{"formula": "Mg2Cd4AlGa", "sg": "Amm2", "case": "1 + 1 superlattice", "xc": "PET-OMAD-S (machine-learned potential)", "bulk modulus K [GPa]": 53}
{"formula": "VCrN", "sg": "P31m", "case": "m/n superlattice, m = 1, n = 1", "xc": "PET-OMat-S (machine-learned potential)", "bulk modulus K [GPa]": 262}
{"formula": "NiAl2", "sg": "Fm-3m", "xc": "MACE-MPA-0 (machine-learned potential)", "bulk modulus K [GPa]": 108}
{"formula": "Heusler TaNi2Al", "xc": "r2SCAN", "bulk modulus K [GPa]": 210}
{"formula": "TaNbMo2C2", "sg": "P3m1", "xc": "PET-OMat-S (machine-learned potential)", "bulk modulus K [GPa]": 241}
{"formula": "cubic Laves phase HfCr2", "xc": "HSE06", "bulk modulus K [GPa]": 213}
{"formula": "ZnSnGePBi", "sg": "P1", "xc": "PET-MAD-S 1.6 (machine-learned potential)", "bulk modulus K [GPa]": 50}
{"formula": "Zr2Ti2IrCu", "sg": "P4/mmm", "case": "m/n superlattice, m = 1, n = 1", "xc": "MACE-MPA-0 (machine-learned potential)", "bulk modulus K [GPa]": 141}
{"formula": "LaRh2Si2N", "sg": "I4/mmm", "xc": "SevenNet-l3i5 (machine-learned potential)", "bulk modulus K [GPa]": 170}
{"formula": "ZrSnS2Te2", "sg": "Cc", "xc": "SevenNet-l3i5 (machine-learned potential)", "remark": "doubtful: it relaxed to a cell whose proportions differ from the given one's by over 8%", "bulk modulus K [GPa]": 11}
{"formula": "Hf4Cr2ZnCd", "sg": "Pmmm", "case": "m/n superlattice, m = 1, n = 1", "xc": "PBEsol", "bulk modulus K [GPa]": 130}
{"formula": "Hg2SeS", "sg": "P-4m2", "case": "m/n superlattice, m = 3, n = 3", "xc": "CHGNet 0.3.0 (machine-learned potential)", "bulk modulus K [GPa]": 47}
{"formula": "ScInSe2", "sg": "R3m", "xc": "PET-OMat-S (machine-learned potential)", "bulk modulus K [GPa]": 41}
{"formula": "VAgAu", "sg": "Cm", "case": "m/n superlattice, m = 1, n = 1", "xc": "PET-OMAD-S (machine-learned potential)", "bulk modulus K [GPa]": 137}
{"formula": "V3Mo3Sn2", "sg": "R-3", "case": "m/n superlattice, m = 2, n = 2", "xc": "PET-MAD-S 1.6 (machine-learned potential)", "bulk modulus K [GPa]": 178}
{"formula": "Fe2CoPdNi4", "sg": "P4/mmm", "case": "m/n superlattice, m = 1, n = 1", "xc": "EAM (force field)", "bulk modulus K [GPa]": 152}